Simulation summary

According to PBEsol+DMFT, the (100) surface of Sr2MnO3Cl (P4/nmm) (9.6 Å film) has a largest lasting magnetic moment of any d shell in the paramagnetic regime of 3.899 Bohr magnetons and a highest instantaneous on-site magnetic moment of the d electrons of 3.987 Bohr magnetons.